Calculated properties

compound & space group & system & functional & remark & result \\
\hline
RhTe2 & Pa-3 & (001) surface, 9.6 Å film & DFT-r2SCAN & - & average nearest-neighbor distance ⟨d$_{NN}$⟩ 2.624 Å; distance between the top and bottom atomic planes of the slab 8.174 Å; closest atom–atom distance 2.583 Å \\
Ta2O5 & Pbam & Mo substituting for Ta, 1 in 8 & DFT-PBEsol & - & a-axis length 5.649 Å; length of lattice vector b 12.00 Å; c lattice constant 3.545 Å; avg. dopant–NN distance (5 neighbors) 1.889 Å; per-atom volume change ΔV/V$_0$ -1.185 % \\
O6 Ru1 Sn1 Sr2 & I4/m & - & DFT (LDA) & not the ground state & mean density of states in a window of roughly ±0.4 eV centred on E$_F$ 0.398 states/eV per atom; spin polarization ratio near the Fermi energy -68.32 %; maximum local spin moment 1.025 μB \\
(100) Cs1 Na3 O2 surface & C2/m & film thickness 6.7 Å & DFT (LDA) & - & ionization potential 2.26 eV \\
(11$\bar{2}$0) C1 Ge1 Pb1 Sn1 surface & R3m & film thickness 8.1 Å & PBE+D3(BJ) & - & ionization potential 4.32 eV \\
(001) gamma-lithium metaaluminate surface & - & film thickness 6.3 Å & HSE06@PBE & - & ionization potential 7.66 eV \\
Sb4 Se1 Te5 & P1 & Se$_\text{Sb}^{×}$ (site 2 of 4), 30 atoms/cell & PBE+D3(BJ) & - & calculated energy separation between the highest filled and lowest empty states 0.000 eV \\
(010) Al1 Au1 C2 N4 surface & C2/m & film thickness 6.3 Å & DFT-PBE & - & average nearest-neighbor distance ⟨d$_{NN}$⟩ 1.410 Å; distance between the top and bottom atomic planes of the slab 6.903 Å; closest atom–atom distance 1.203 Å \\